{"compound": "clean W(110) vs. amorphous HfO2 with 6.7 OH/nm²", "system": "initial uptake of MoO2Cl2 after the inhibitor butanal (100 Pa; a layer with a one-molecule gap in each cell wherever it stays), precursor at 10 Pa", "method": "transition-state theory on r2SCAN+rVV10 (no better than guessing on published processes)", "remark": "this method missed its lab check on sticking probabilities; first steps on ideal surfaces, not a film's selectivity; one patch of a glass that a learned potential made; this approach missed its lab check on selectivity; uptake on HfO2 is rough; uptake on W(110) may be too high", "log10 of the uptake rate on W(110) over that on HfO2 (250 °C)": 0.0, "log10 of the uptake rate on W(110) over that on HfO2 (400 °C)": 0.0, "log10 of the uptake rate on W(110) over that on HfO2 (550 °C)": 0.0}